When Zn substituting for Mg in MgLaNi4 (space group F-43m) (1 in 4) is calculated with PBEsol, the average DOS within approximately ±0.4 eV of the Fermi level is 0.853 states/eV per atom.
We ran PBEsol on an Ag atom occupying a Nb lattice site (Ag_Nb) in Nb3S4 (space group #176) (1 out of 12) and found that its average DOS within approximately ±0.4 eV of the Fermi level is 0.412 states/eV per atom.
We ran r²SCAN+SOC on an Ag atom occupying an In lattice site (Ag_In) (next to 12 Cu, 3 Hf and 1 In) in HfCu8In3 (space group #8) (1 out of 9) and found that its average DOS within approximately ±0.4 eV of the Fermi level is 0.229 states/eV per atom.
We ran r²SCAN on Ga substituting for Au (site 1 of 3) in Ca3Au4 (space group R-3) (1 in 16) and found that its average DOS within approximately ±0.4 eV of the Fermi level is 0.431 states/eV per atom.
When a neutral vacancy on the Ir sublattice (V_Ir) in Ti2FeIr (space group #225) (simulation box of 32 atoms) is calculated with BEEF-vdW, the average DOS within approximately ±0.4 eV of the Fermi level is 0.708 states/eV per atom, the spin polarization near the Fermi level is 38.45 %, the total magnetic moment per cell is 4.261 Bohr magnetons and the largest on-site spin moment is 1.454 Bohr magnetons.
When a Ge atom occupying an Al lattice site (Ge_Al) in Rh2PtAl (space group #119) (1 out of 8) is calculated with HSE06, the average DOS within approximately ±0.4 eV of the Fermi level is 0.742 states/eV per atom.
When a neutral Cu-on-Nb antisite in Nb2MoCu (space group P4/mmm) (32-atom cell) is calculated with r²SCAN, the average DOS within approximately ±0.4 eV of the Fermi level is 0.735 states/eV per atom.
We ran HSE06 on neutral antisite Ti on the Pd sublattice (Ti_Pd) (14-fold site) in Ti3Pd4 (space group #148) (simulation box of 28 atoms) and found that its average DOS within approximately ±0.4 eV of the Fermi level is 0.645 states/eV per atom.
We ran HSE06 on a Mn atom occupying a vanadium lattice site (Mn_V) in VW2 (space group #139) (1 out of 9) and found that its average DOS within approximately ±0.4 eV of the Fermi level is 0.327 states/eV per atom.
When ScBiRu2O6 (space group #146) is calculated with BEEF-vdW (remark: doubtful: the average over energy may be far from the value at the Fermi level itself, and can even change the other way), the average DOS within approximately ±0.4 eV of the Fermi level is 0.690 states/eV per atom.
When an As atom occupying a Si lattice site (As_Si) in Mn5Si3-type pentaniobium trisilicide (1 out of 12) is calculated with HISS, the average DOS within approximately ±0.4 eV of the Fermi level is 0.376 states/eV per atom.
We ran BEEF-vdW on a neutral vacancy on the Ti sublattice (V_Ti) (next to 4 Cu, 2 Mo and 8 Ti) in Ti5MoCu2 (space group #139) (simulation box of 32 atoms) and found that its average DOS within approximately ±0.4 eV of the Fermi level is 1.258 states/eV per atom.
We ran HSE06 on an Ir atom occupying a Pt lattice site (Ir_Pt) in Pt2CuAl2 (space group #127) (1 out of 12) and found that its average DOS within approximately ±0.4 eV of the Fermi level is 0.192 states/eV per atom.
We ran LDA on a neutral Ga-on-Si antisite (3-fold site) in Y3GaSi3 (space group Imm2) (35-atom cell) and found that its average DOS within approximately ±0.4 eV of the Fermi level is 0.472 states/eV per atom.
When a neutral vacancy on the Y sublattice (V_Y) (site 2 of 4) in Y4ScSe7 (space group #8) (simulation box of 36 atoms) is calculated with vdW-DF2, the average DOS within approximately ±0.4 eV of the Fermi level is 0.013 states/eV per atom.
We ran HSE12s on Ta10Ga6C (space group #162) and found that its average DOS within approximately ±0.4 eV of the Fermi level is 0.384 states/eV per atom.
We ran r²SCAN on Zr4NiSn (space group #124) and found that its average DOS within approximately ±0.4 eV of the Fermi level is 1.107 states/eV per atom.
We ran PBEsol on a Ti atom occupying a Zr lattice site (Ti_Zr) (5-fold site) in Zr4N3 (space group #2) (1 out of 16) and found that its average DOS within approximately ±0.4 eV of the Fermi level is 0.375 states/eV per atom.
We ran PBEsol on a neutral vacancy on the Sr sublattice (V_Sr) (15-fold site) in Sr3Zn3Al (space group #2) (simulation box of 28 atoms) and found that its average DOS within approximately ±0.4 eV of the Fermi level is 0.687 states/eV per atom.
When a neutral vacancy on the Sb sublattice (V_Sb) (site 3 of 4) in Sb8Se3 (space group #12) (simulation box of 44 atoms) is calculated with BEEF-vdW, the average DOS within approximately ±0.4 eV of the Fermi level is 0.235 states/eV per atom.
When Sc4IrCu2Al (space group R-3m) is calculated with optB88-vdW, the average DOS within approximately ±0.4 eV of the Fermi level is 0.635 states/eV per atom.
We ran r²SCAN+D3(BJ)-ATM on Pd3AuCu2Sn8 (space group #6) and found that its average DOS within approximately ±0.4 eV of the Fermi level is 0.362 states/eV per atom.
We ran BEEF-vdW on MnCuIn2 (space group P4/mmm) and found that its average DOS within approximately ±0.4 eV of the Fermi level is 0.485 states/eV per atom, its spin polarization near the Fermi level is -27.44 %, its largest on-site spin moment is 3.397 Bohr magnetons and its mixing energy relative to MnIn and CuIn in the P4/mmm structure is -22.47 meV/atom.
We ran HSE06 on MnCo2Ge (space group #225) and found that its average DOS within approximately ±0.4 eV of the Fermi level is 0.371 states/eV per atom, its spin polarization near the Fermi level is -8.42 % and its largest on-site spin moment is 3.569 Bohr magnetons. Experiment gives it an ordered moment of 3.61 μB (for Mn, spin moment, neutron scattering).